DFT results

With transition-state theory on r2SCAN+rVV10, we obtain for the reaction O-H* + MoCp2H2 → O-MoH2(C5H5)* + CpH (MoCp2H2 = bis(cyclopentadienyl)dihydridomolybdenum) on β-Si₃N₄(0001) with surface group densities of 6.0 nm⁻² (OH) and 6.0 nm⁻² (NH) (1.50 nm² supercell, gas pressure 10 Pa) (remark: this method missed its lab check on sticking probabilities; the slab has a lower form) a log10 of the net rate per site in s⁻¹ at 150 °C, ignoring competing reactions of -11.0, a log10 of the net rate per site in s⁻¹ at 250 °C, ignoring competing reactions of -9.2, a log10 of the net rate per site in s⁻¹ at 350 °C, ignoring competing reactions of -7.9 and a log10 of the net rate per site in s⁻¹ at 450 °C, ignoring competing reactions of -6.9.
Calculations on the reaction Mo(NtBu)2(NMe2)2 → Mo(NtBu)(NMe2)2* + NtBu* (Mo(NtBu)2(NMe2)2 = bis(tert-butylimido)bis(dimethylamido)molybdenum) at a full inhibitor layer of bis(dimethylamino)dimethylsilane (bound by SiMe2(NMe2)2 → SiC6H17N2* + ½ H2; 2.0 per nm²), less one molecule per cell, on bare Mo(110) (1.54 nm² cell, gas at 10 Pa) with transition-state theory on rev-vdW-DF2//r2SCAN+rVV10 (remark: not checked against measurements; an unconfirmed saddle; the inhibitors move aside, over an unknown barrier; the product can fall back, so it assumes a further step that takes 1 s; with estimated vibrations) yield a log10 of the net rate per site in s⁻¹ at 150 °C, ignoring competing reactions of 0.2, a log10 of the net rate per site in s⁻¹ at 250 °C, ignoring competing reactions of -3.6 and a log10 of the net rate per site in s⁻¹ at 350 °C, ignoring competing reactions of -6.1.
With transition-state theory on HSE06-D3(BJ)//r2SCAN+rVV10, we obtain for the reaction [C4H11O2Si]* + Mo(CO)6 → [C4H11O2Si]Mo(CO)5* + CO at a full inhibitor layer of butyltrihydroxysilane (bound by Si(nBu)(OH)3 + H* → SiC4H11O2* + H2O; 2.8 per nm²) on OH-terminated amorphous SiO₂ (4.1 OH nm⁻²) (1.45 nm² supercell, gas pressure 10 Pa) (remark: not checked against measurements; an unconfirmed saddle; one patch of a glass that a learned potential made; the separated products may be too high; the slab has a lower form; with estimated vibrations) a log10 of the net rate per site in s⁻¹ at 150 °C, ignoring competing reactions of -10.1, a log10 of the net rate per site in s⁻¹ at 250 °C, ignoring competing reactions of -8.2 and a log10 of the net rate per site in s⁻¹ at 350 °C, ignoring competing reactions of -6.9.
With transition-state theory on r2SCAN+rVV10, we obtain for the reaction WCl5 → WCl4* + Cl* at a full inhibitor layer of acetic acid (bound by AcOH → C2H3O2* + ½ H2; 7.4 per nm²), less one molecule per cell, on clean W(110) (1.48 nm² supercell, gas pressure 10 Pa) (remark: not checked against measurements; each molecule is taken to wait as the bound ion; the adsorbed precursor is ionized, so this holds only at about one per cell; the inhibitors move aside, over an unknown barrier; the product can fall back, so it assumes a further step that takes 1 s; with estimated vibrations) a log10 of the net rate per site in s⁻¹ at 250 °C, ignoring competing reactions of -9.1, a log10 of the net rate per site in s⁻¹ at 400 °C, ignoring competing reactions of -9.9 and a log10 of the net rate per site in s⁻¹ at 550 °C, ignoring competing reactions of -10.6.
Calculations on the reaction Mo(cht)(CO)2* + H2 → Mo(cht)(CO)2(H2) (which leaves the surface) on amorphous Al2O3 with 7.2 OH per nm², carrying the product of Mo(cht)(CO)3 → Mo(cht)(CO)2* + CO (1.11 nm² supercell, gas pressure 10 Pa) with transition-state theory on HSE06-D3(BJ)//r2SCAN+rVV10 (remark: not checked against measurements; one patch of a glass that a learned potential made; the slab has a lower form) yield a log10 of the net rate per site in s⁻¹ at 150 °C, ignoring competing reactions of -6.9, a log10 of the net rate per site in s⁻¹ at 250 °C, ignoring competing reactions of -4.2, a log10 of the net rate per site in s⁻¹ at 350 °C, ignoring competing reactions of -2.8 and a log10 of the net rate per site in s⁻¹ at 450 °C, ignoring competing reactions of -1.9.
Calculations on the reaction TiCl4 → TiCl3* + Cl* at a full inhibitor layer of acetylacetone (enol) (bound by Hacac → C5H7O2* + ½ H2; 2.5 per nm²), less one molecule per cell, on clean Ru(0001) (1.57 nm² supercell, gas pressure 10 Pa) with transition-state theory on r2SCAN+rVV10 (remark: not checked against measurements; from a constrained structure, not a true saddle; other bonds change too; with estimated vibrations) yield a log10 of the net rate per site in s⁻¹ at 150 °C, ignoring competing reactions of 4.3, a log10 of the net rate per site in s⁻¹ at 250 °C, ignoring competing reactions of 4.2 and a log10 of the net rate per site in s⁻¹ at 350 °C, ignoring competing reactions of 4.1.
Calculations on the reaction Mo(cht)(CO)3 → Mo(cht)(CO)2* + CO* (Mo(cht)(CO)3 = tricarbonyl(cycloheptatriene)molybdenum) at a full inhibitor layer of butylphosphonic acid (bound by BuPO3H2 → PC4H10O3* + ½ H2; 5.6 per nm²), less one molecule per cell, on clean (100) surface of TiN (1.78 nm² supercell, gas pressure 10 Pa) with transition-state theory on optB88-vdW//r2SCAN+rVV10 (remark: not checked against measurements; a surface atom is drawn up, over an unknown barrier; from a constrained structure, not a true saddle; its electronic state is in doubt; the final products' energy is unknown; with estimated vibrations) yield a log10 of the net rate per site in s⁻¹ at 150 °C, ignoring competing reactions of -95.9, a log10 of the net rate per site in s⁻¹ at 250 °C, ignoring competing reactions of -78.2 and a log10 of the net rate per site in s⁻¹ at 350 °C, ignoring competing reactions of -66.1.
With transition-state theory on optB88-vdW//r2SCAN+rVV10, we obtain for the reaction Hf(NMe2)4 → Hf(NMe2)3* + NMe2* (Hf(NMe2)4 = tetrakis(dimethylamido)hafnium) on amorphous WO3 with 4.1 OH per nm² (a model of tungsten's native oxide) (1.46 nm² cell, gas at 10 Pa) (remark: r2SCAN+rVV10 missed its lab check on sticking probabilities; a lower path may exist; one patch of a glass that a learned potential made; the product can fall back, so it assumes a further step that takes 1 s; with estimated vibrations) a log10 of the net rate per site in s⁻¹ at 150 °C, ignoring competing reactions of -0.6, a log10 of the net rate per site in s⁻¹ at 250 °C, ignoring competing reactions of -0.8, a log10 of the net rate per site in s⁻¹ at 350 °C, ignoring competing reactions of -3.1 and a log10 of the net rate per site in s⁻¹ at 450 °C, ignoring competing reactions of -5.3.
With transition-state theory on rev-vdW-DF2//r2SCAN+rVV10, we obtain for the reaction EtI → I* + C2H5* (EtI = iodoethane) on bare Cu(111) (0.88 nm² cell, gas at 10 Pa) (remark: this method missed its lab check on sticking probabilities; the product can fall back, so it assumes a further step that takes 1 s) a log10 of the net rate per site in s⁻¹ at 150 °C, ignoring competing reactions of 2.9, a log10 of the net rate per site in s⁻¹ at 250 °C, ignoring competing reactions of 0.0, a log10 of the net rate per site in s⁻¹ at 350 °C, ignoring competing reactions of -1.9 and a log10 of the net rate per site in s⁻¹ at 450 °C, ignoring competing reactions of -3.3.
Calculations on the reaction O-[C6H11]* + MoCl5 → O-MoCl4* + [C6H11]Cl at a full inhibitor layer of 3-hexyne (bound by hexyne + H* → C6H11*; 2.5 per nm²) on OH-terminated amorphous HfO₂ (6.7 OH nm⁻²) (1.19 nm² supercell, gas pressure 10 Pa) with transition-state theory on optB88-vdW//r2SCAN+rVV10 (remark: not checked against measurements; an unconfirmed saddle; one patch of a glass that a learned potential made; the adsorbed precursor is ionized, so this holds only at about one per cell; the separated products may be too high; with estimated vibrations) yield a log10 of the net rate per site in s⁻¹ at 250 °C, ignoring competing reactions of -4.3, a log10 of the net rate per site in s⁻¹ at 400 °C, ignoring competing reactions of -3.5 and a log10 of the net rate per site in s⁻¹ at 550 °C, ignoring competing reactions of -3.0.
With transition-state theory on rev-vdW-DF2//r2SCAN+rVV10, we obtain for the reaction [C6H5N]H* + Ru(EtCp)2 → [C6H5N]Ru(EtCp)* + EtCpH (Ru(EtCp)2 = bis(ethylcyclopentadienyl)ruthenium) at a full inhibitor layer of aniline (bound by aniline + OH* → C6H6N* + H2O; 3.9 per nm²), less one molecule per cell, on OH-terminated amorphous Ta₂O₅ (4.7 OH nm⁻²) (1.27 nm² supercell, gas pressure 10 Pa) (remark: not checked against measurements; crowded by its periodic images; one patch of a glass that a learned potential made; the slab has a lower form; with estimated vibrations) a log10 of the net rate per site in s⁻¹ at 150 °C, ignoring competing reactions of -27.8, a log10 of the net rate per site in s⁻¹ at 250 °C, ignoring competing reactions of -23.0 and a log10 of the net rate per site in s⁻¹ at 350 °C, ignoring competing reactions of -19.6.
With transition-state theory on rev-vdW-DF2//r2SCAN+rVV10, we obtain for the reaction Ru(tmm)(CO)2* + H2 → Ru(tmm)(CO)(H2)* + CO on AlN(0001), with NH2 on three in four of the top Al atoms and NH3 on the rest, carrying the product of Ru(tmm)(CO)3 → Ru(tmm)(CO)2* + CO (1.00 nm² supercell, gas pressure 10 Pa) (remark: not checked against measurements; the adsorbed and transition states count from slightly different forms of the surface; the polar slab has an unscreened field; the precursor's own reaction is doubtful; the reference surface relaxed to a lower form; with estimated vibrations) a log10 of the net rate per site in s⁻¹ at 150 °C, ignoring competing reactions of -21.4, a log10 of the net rate per site in s⁻¹ at 250 °C, ignoring competing reactions of -16.5, a log10 of the net rate per site in s⁻¹ at 350 °C, ignoring competing reactions of -13.2 and a log10 of the net rate per site in s⁻¹ at 450 °C, ignoring competing reactions of -10.8.
With transition-state theory on HSE06-D3(BJ)//r2SCAN+rVV10, we obtain for the reaction Si-H* + Si2H6 → Si-SiH2(SiH3)* + H2 on Si₀.₅Ge₀.₅(100)-(2×1) with the dangling bond of each dimer atom saturated by one H (1.22 nm² supercell, gas pressure 10 Pa) (remark: r2SCAN+rVV10 missed its lab check on sticking probabilities; one random arrangement of the alloy; other bonds change too; with estimated vibrations) a log10 of the net rate per site in s⁻¹ at 150 °C, ignoring competing reactions of -18.8, a log10 of the net rate per site in s⁻¹ at 250 °C, ignoring competing reactions of -15.0, a log10 of the net rate per site in s⁻¹ at 350 °C, ignoring competing reactions of -12.4 and a log10 of the net rate per site in s⁻¹ at 450 °C, ignoring competing reactions of -10.5.
With transition-state theory on rev-vdW-DF2//r2SCAN+rVV10, we obtain for the reaction O-H* + Ru(tmm)(CO)3 → O-Ru(CO)3(tmm·H)* (Ru(tmm)(CO)3 = tricarbonyl(trimethylenemethane)ruthenium) at a full inhibitor layer of butanal (bound by butanal + H* → C4H9O*; 3.0 per nm²), less one molecule per cell, on hydroxylated monoclinic ZrO2(-111), with 4.5 bridging OH per nm² (1.33 nm² cell, gas at 10 Pa) (remark: not checked against measurements; from a constrained structure, not a true saddle; the product can fall back, so it assumes a further step that takes 1 s; the true top may be higher; with estimated vibrations) a log10 of the net rate per site in s⁻¹ at 150 °C, ignoring competing reactions of -10.2, a log10 of the net rate per site in s⁻¹ at 250 °C, ignoring competing reactions of -10.8 and a log10 of the net rate per site in s⁻¹ at 350 °C, ignoring competing reactions of -11.2.
Calculations on the reaction [C4H9S]* + Hf(NMe2)4 → NMe2* + [C4H9S]Hf(NMe2)3 (Hf(NMe2)4 = tetrakis(dimethylamido)hafnium) at a full inhibitor layer of butanethiol (bound by BuSH → C4H9S* + ½ H2; 5.4 per nm²), less one molecule per cell, on clean Pt(111) (1.67 nm² supercell, gas pressure 10 Pa) with transition-state theory on r2SCAN+rVV10 (remark: not checked against measurements; a surface atom is drawn up, over an unknown barrier; from a constrained structure, not a true saddle; the final products' energy is unknown; with estimated vibrations) yield a log10 of the net rate per site in s⁻¹ at 150 °C, ignoring competing reactions of -32.9, a log10 of the net rate per site in s⁻¹ at 250 °C, ignoring competing reactions of -27.8 and a log10 of the net rate per site in s⁻¹ at 350 °C, ignoring competing reactions of -24.3.
With transition-state theory on rev-vdW-DF2//r2SCAN+rVV10, we obtain for the reaction O-H* + Si3H8 → O-SiH(SiH3)2* + H2 on amorphous Si2N2O with 1.7 NH2, 3.4 OH and 3.4 NH per nm² (1.18 nm² cell, gas at 10 Pa) (remark: this method missed its lab check on sticking probabilities; its edge-sharing tetrahedra may be unusually reactive; one patch of a glass that a learned potential made; the slab has a lower form) a log10 of the net rate per site in s⁻¹ at 150 °C, ignoring competing reactions of -10.6, a log10 of the net rate per site in s⁻¹ at 250 °C, ignoring competing reactions of -8.7, a log10 of the net rate per site in s⁻¹ at 350 °C, ignoring competing reactions of -7.4 and a log10 of the net rate per site in s⁻¹ at 450 °C, ignoring competing reactions of -6.5.